Computed values

According to r²SCAN, BaMgSi(001) surface (Pnma) (Ba termination above Si, from the bulk band edges) (remark: The ionisation energy lies outside the usual range, so it may be wrong) has a CBM depth below vacuum of 0.99 eV. According to r²SCAN+rVV10, the (001) surface of C13H11CdCl2NO5 (P21) (ending in H over H and CN, from the bulk band edges) has a CBM depth below vacuum of 3.28 eV. According to r²SCAN, AgO6SbTe(0001) surface (P-31c) (a half layer of Ag termination above 3 O, from the bulk band edges) has a CBM depth below vacuum of 5.14 eV. Experimentally, the (111) surface of Ge (Fd-3m) has an electron affinity of 4.13 eV (single crystal, (111) face, photoelectric threshold minus gap). At the r²SCAN level, diamond-cubic germanium(111) surface (Fd-3m) (Ge termination above Ge, from the bulk band edges) shows a CBM depth below vacuum of 4.47 eV. At the r²SCAN level, the (011) surface of KCuZrSe3 (Cmcm) (ending in Cu over 2 Se, from the bulk band edges) shows a CBM depth below vacuum of 4.32 eV. According to HSE06, Ag2F6NiSr(010) surface (P21/c) (F termination above F and AgF, from the bulk band edges) has a CBM depth below vacuum of 3.33 eV. According to HSE06, the (11-1) surface of Sr2NbMoO6 (C2/m) (ending in Sr2O2 over O, from the bulk band edges) has a CBM depth below vacuum of 0.76 eV. According to HSE06, BaS4Sn2(100) surface (Pnma) (S termination above 2 Sn, from the bulk band edges) has a CBM depth below vacuum of 3.67 eV.